Computed values

HSE06 on r2SCAN geometries gives an O atom (bonded to 1 In, 1 Ga and 1 Zn; 3.37 Å from the defect) at interstitial H (charge -1; as H on metal; nearest metals In at 1.8 Å, Ga at 2.7 Å, Zn at 2.8 Å, Ga at 3.1 Å and In at 3.3 Å) in InGaZnO₄ (amorphous, low density, 4.75 g/cm³) (remark: such values missed their lab check; a learned potential made the glass; usually not the lowest form at this charge) a ¹⁷O NMR quadrupolar coupling parameter C_Q of 4.90 MHz.

RPBE//r2SCAN+rVV10 gives the reaction O-Si(nPr)Cl2* + H2O → O-Si(nPr)Cl(OH)* + HCl (co-reactant's ligand exchange; following O-H* + Si(nPr)Cl3 → O-Si(nPr)Cl2* + HCl; the grafted Si is bonded to one O of the surface) on amorphous SiO2 with 4.1 OH per nm² (1.45 nm² cell) (remark: r2SCAN+rVV10 missed its lab check on barriers; a lower path may exist; one patch of a glass that a learned potential made) an activation barrier relative to the adsorbed state of 0.89 eV, an E_TS − E(separated reactants) of 0.83 eV and a backward barrier from the adsorbed products of 0.86 eV.